Simulation summary

ordered ZrSe<sub>1.5</sub>S<sub>0.5</sub> [R-3m, rhombohedral], gap: G0W0, wavelength: 1550, thickness: 500 by r²SCAN with independent particles and G0W0's gap, where absorption reaches 1 per μm => photon energy at α = 1 × 10⁴ cm⁻¹ 1.11 eV
LiAgMgI<sub>4</sub> [I-4, tetragonal] by an independent-particle absorption spectrum (r²SCAN+rVV10, shifted to HSE06's gap) => photon energy at α = 1 × 10⁴ cm⁻¹ 4.14 eV, independent-particle electronic dielectric constant 3.81, ν<sub>d</sub> 22.5, difference in optical absorption threshold between polarizations 0.08 eV, theoretical absorption onset offset E<sub>onset</sub> − E<sub>g</sub> 0.04 eV
MgCdGeSe4 [Pnma], gap: G0W0, wavelength: 589, thickness: 500 by r²SCAN with independent particles and G0W0's gap, where absorption reaches 1 per μm (remark: 0.45 eV above the gap) => photon energy at α = 1 × 10⁴ cm⁻¹ 2.83 eV
Cs<sub>2</sub>Ag<sub>3</sub>I<sub>7</sub> [Pm, monoclinic] by r²SCAN+rVV10 with independent particles and HSE06's gap, where absorption reaches 1 per μm (remark: 0.30 eV above the gap) => photon energy at α = 1 × 10⁴ cm⁻¹ 1.75 eV